Calculated properties

formula  space group  system  theory  result
Ti6RuFe  I4/mmm  (100) surface, 4.2 Å film  GGA-PBEsol  near-Fermi-level density of states (DOS, window half-width ≈ 0.2 eV) 1.330 states/eV per atom
ordered ZrSb0.5P0.5  No. 194  -  BEEF-vdW  near-Fermi-level density of states (DOS, window half-width ≈ 0.2 eV) 0.263 states/eV per atom
V7Ru  No. 139  (100)-oriented surface, slab thickness = 6.3 Å  HSE12  near-Fermi-level density of states (DOS, window half-width ≈ 0.2 eV) 0.737 states/eV per atom
PtAg3  C2/m  -  r²SCAN  near-Fermi-level density of states (DOS, window half-width ≈ 0.2 eV) 0.321 states/eV per atom; mean Fermi velocity ⟨vF⟩ 8.965 10⁵ m/s
BaMgAl2Si  No. 44  (100)-oriented surface, slab thickness = 9.0 Å  SCAN+rVV10  near-Fermi-level density of states (DOS, window half-width ≈ 0.2 eV) 0.293 states/eV per atom
NbPd  No. 123  -  DFT-LDA  near-Fermi-level density of states (DOS, window half-width ≈ 0.2 eV) 0.814 states/eV per atom; mean Fermi velocity ⟨vF⟩ 5.013 10⁵ m/s
TaFe2Pt  No. 119  (100)-oriented surface, slab thickness = 5.6 Å  HSE  near-Fermi-level density of states (DOS, window half-width ≈ 0.2 eV) 0.526 states/eV per atom; electron spin polarization in an energy window around EF -23.49 %; maximum atom-resolved spin moment 3.294 μB
BaIrNiCu  R3m  (11-20) surface, 8.4 Å film  DFT-LDA  near-Fermi-level density of states (DOS, window half-width ≈ 0.2 eV) 1.104 states/eV per atom